DFT results

chalcopyrite Ga0.5Al0.5As by r2SCAN+rVV10 → shear modulus G 46 GPa, Young's modulus E 115 GPa
LiBa4CeCd4P7 in R3m by r2SCAN meta-GGA → shear modulus G 33 GPa, Young's modulus E 83 GPa
MgOsSe4 in No. 33 by r2SCAN meta-GGA → shear modulus G 58 GPa, Young's modulus E 145 GPa
SrPt2Al in R-3m by DFT (PBEsol) → shear modulus G 33 GPa, Young's modulus E 86 GPa
BS (boron monosulfide) in No. 12 by r2SCAN meta-GGA → shear modulus G 49 GPa, Young's modulus E 118 GPa
YZrPd6 in No. 225 by r2SCAN meta-GGA → shear modulus G 78 GPa, Young's modulus E 201 GPa
DyMnO3 in P63cm by r2SCAN+U → shear modulus G 78 GPa, Young's modulus E 202 GPa
ordered In0.75Ga0.25Te0.25Se0.75 in No. 160 by r2SCAN meta-GGA → shear modulus G 12 GPa, Young's modulus E 29 GPa
NaAuS in No. 37 by DFT (PBEsol) → shear modulus G 8 GPa, Young's modulus E 22 GPa
Au2Zn3 in I4/mmm by r2SCAN meta-GGA → shear modulus G 20 GPa, Young's modulus E 58 GPa
Ba2CuMoO6 in No. 36 by r2SCAN+U → shear modulus G 56 GPa, Young's modulus E 144 GPa
CaPrNiAlO6 in R3 by r2SCAN meta-GGA → shear modulus G 70 GPa, Young's modulus E 189 GPa
Nb4PTe4 in No. 55 by r2SCAN+rVV10 → shear modulus G 19 GPa, Young's modulus E 46 GPa
Fe4RuSi5 in No. 123 by r2SCAN meta-GGA → shear modulus G 126 GPa, Young's modulus E 328 GPa
TiCu4Si in Cmcm by r2SCAN meta-GGA → shear modulus G 63 GPa, Young's modulus E 167 GPa
MnBeB3 in No. 10 by DFT (PBEsol) → shear modulus G 194 GPa, Young's modulus E 458 GPa
CoIrSi4 in No. 141 by DFT (PBEsol) → shear modulus G 48 GPa, Young's modulus E 134 GPa
Ag2NiV2O7 in No. 15 by r2SCAN+U → shear modulus G 19 GPa, Young's modulus E 51 GPa
ZnIn5Sn2O12 in No. 24 by r2SCAN meta-GGA → shear modulus G 60 GPa, Young's modulus E 161 GPa
Zn2Pt3O8 in No. 12 by r2SCAN meta-GGA → shear modulus G 52 GPa, Young's modulus E 141 GPa
Y2RhAg in No. 225 by DFT (PBEsol) → shear modulus G 30 GPa, Young's modulus E 83 GPa
TcGe in No. 198 by r2SCAN meta-GGA → shear modulus G 92 GPa, Young's modulus E 240 GPa
OsTc5N3 in R3m by r2SCAN meta-GGA → shear modulus G 193 GPa, Young's modulus E 494 GPa
SrBe(CN2)2 in Pnma by r2SCAN+rVV10 → shear modulus G 16 GPa, Young's modulus E 45 GPa
CaPb4Se5 in No. 139 by r2SCAN+rVV10 → shear modulus G 30 GPa, Young's modulus E 77 GPa
LiZrPdIn in No. 216 by r2SCAN meta-GGA → shear modulus G 63 GPa, Young's modulus E 159 GPa
TlYHgTe3 in No. 63 by r2SCAN meta-GGA → shear modulus G 9 GPa, Young's modulus E 24 GPa
AlCr(BO3)2 in No. 12 by r2SCAN meta-GGA → shear modulus G 97 GPa, Young's modulus E 249 GPa
A15 Mo3Ge by DFT (PBEsol) → shear modulus G 127 GPa, Young's modulus E 328 GPa
NaInTe2 in No. 166 by r2SCAN meta-GGA → shear modulus G 19 GPa, Young's modulus E 49 GPa
TaMoN2 in No. 187 by r2SCAN meta-GGA → shear modulus G 196 GPa, Young's modulus E 498 GPa
ScZr2Pd in No. 63 by r2SCAN meta-GGA → shear modulus G 37 GPa, Young's modulus E 98 GPa